We ran BEEF-vdW on Be replacing Sn in zeta′-Au5Sn (1 in 4) and found that its electronic density of states near the Fermi level (within about 0.4 eV) is 0.276 states/eV per atom.
We ran HISS on V substituting for Hf in a sheet of Hf3S4Se2 (1 in 12) (remark: doubtful: the cell isn't fully relaxed) and found that its E_vac − E_CBM is 5.40 eV.
We ran PBEsol on a (100)-cut slab of Tl2HSBr (about 12 Å thick (on the ordered crystal's own axes), with K for the outermost Tl) and found that its vertical distance between the top and bottom atoms is 10.65 Å and its first-neighbor distance from a substitutional site to the film's host atoms is 3.122 Å.
We ran r²SCAN on the hexagonal ScPtSn(11-20) surface (P63mc) (9.0 Å film) and found that its ⟨dNN⟩ is 2.637 Å, its film thickness (nucleus to nucleus) is 7.363 Å and its shortest nearest-neighbor distance is 2.561 Å.
When a neutral vacancy on the Se sublattice (site 1 of 6) in monoclinic WMo3S2Se6 (Pm) (24-atom cell) is calculated with r2SCAN+rVV10, the average nearest-neighbor outward relaxation at the defect site is -0.049 Å and the largest host-atom relaxation distance is 0.085 Å.
When Cl substituting for F (site 2 of 6) in BaRh2F12 (P-1) (1 in 24) is calculated with HSE06+D3(BJ), the calculated largest gap near EF is 1.513 eV, the calculated E_LUMO − E_HOMO is 1.119 eV, the net spin magnetisation per cell is 8 μ_B and the maximum site-projected spin moment is 1.149 μ_B.
We ran PET-MAD-S 1.6 (machine-learned potential) on TaNb5Cd4 (Cmmm) and found that its polycrystalline transverse sound velocity is 2.099 km s⁻¹ and its Debye characteristic temperature from elastic data is 261.1 K.
We ran r²SCAN on pyrochlore-type In2Si2O7 and found that its E_f is -2.43 eV/atom.